Simulation summary

Formula & Symmetry & System & Functional & E$_{vac}$ − E$_{CBM}$ [eV] \\
\hline
MgH$_2$Se$_2$O$_8$(001) surface & P2$_1$/c, #14 & O termination above H, O (out of SeO), Se (out of SeO), O and O, from the bulk band edges & r2SCAN meta-GGA & 4.23 \\
SrLuCuSe$_3$(011) surface & Cmcm, #63 & Cu termination above Se, from the bulk band edges & r2SCAN meta-GGA & 3.97 \\